DFT-HSE06 run on GaBiF6 (R-3, No. 148), +1% biaxial strain in (11-20), no Poisson relaxation finished: lowest zone-centre optic mode frequency (negative when imaginary) = 67.54 1/cm
DFT-PBEsol run on TlLiCl2 (Cmcm, No. 63), +3% (010) biaxial strain finished: lowest zone-centre optic mode frequency (negative when imaginary) = -33.83 1/cm, average electronic part of the relative permittivity = 3.711, long-wavelength index of refraction (isotropic average) = 1.927
HSE06+D3(BJ) run on La4TeSe3At4 (Cm, No. 8) finished: lowest zone-centre optic mode frequency (negative when imaginary) = 36.59 1/cm
SevenNet-l3i5 (machine-learned potential) run on FeTi3Co4 (Im-3m, No. 229), in the Co4Mn3Fe lattice finished: lowest zone-centre optic mode frequency (negative when imaginary) = -98.59 1/cm
DFT-PBEsol run on NbTiSi4 (F222, No. 22) finished: lowest zone-centre optic mode frequency (negative when imaginary) = 183.4 1/cm, electron-phonon mass enhancement parameter λ = 0.194, 300 K electron mean free path = 20.02 nm
DFT-PBEsol run on ScSbO4 (P2/c) finished: lowest zone-centre optic mode frequency (negative when imaginary) = 156.9 1/cm, average electronic part of the relative permittivity = 4.640, long-wavelength index of refraction (isotropic average) = 2.154
DFT-PBEsol run on InTa3 (P4/mmm, No. 123), +2.4% biaxial strain in (100), no Poisson relaxation finished: lowest zone-centre optic mode frequency (negative when imaginary) = 99.47 1/cm
PET-MAD-S 1.6 (machine-learned potential) run on WZr2Ge2Si4 (C222, No. 21) finished: lowest zone-centre optic mode frequency (negative when imaginary) = 106.2 1/cm
DFT-r2SCAN run on Pb3Sr2BaS6 (C2/m, No. 12) finished: lowest zone-centre optic mode frequency (negative when imaginary) = 37.94 1/cm, average electronic part of the relative permittivity = 6.549, long-wavelength index of refraction (isotropic average) = 2.559
DFT-HSE06 run on Cu2Mg2Ba (I4/mmm, No. 139) finished: lowest zone-centre optic mode frequency (negative when imaginary) = 87.53 1/cm
HSE06+D3 run on NbVO5 (P4/nmm, No. 129) finished: lowest zone-centre optic mode frequency (negative when imaginary) = 55.72 1/cm
DFT-r2SCAN run on Ni8Al3B (P422) finished: lowest zone-centre optic mode frequency (negative when imaginary) = 71.19 1/cm